Simulation summary

With r²SCAN, we obtain for Cl bound to the Ta vacancy in hexagonal TaSi<sub>2</sub> (space group P6<sub>2</sub>22, #180) (chlorine with 5 Si and 1 Ta in its coordination shell) (remark: not checked against measurements) a ZPE-uncorrected E<sub>bind</sub>(Cl_i–vacancy) with attraction taken as positive of 4.17 eV and a vacancy trapping energy of interstitial chlorine with zero-point correction (positive when trapping is favorable) of 4.17 eV. Calculations on Cl bound to the Ru vacancy in tetragonal RuO<sub>2</sub> (space group P4<sub>2</sub>/mnm, #136) (Cl in 1-fold O coordination) with RPBE on rescaled r²SCAN geometries (remark: not checked against measurements; run without spin, though r2SCAN would give the crystal moments) yield a ZPE-uncorrected E<sub>bind</sub>(Cl_i–vacancy) with attraction taken as positive of 2.53 eV and a Cl–vacancy binding energy (relative to interstitial Cl, positive for attraction, with r2SCAN ZPE correction) of 2.54 eV.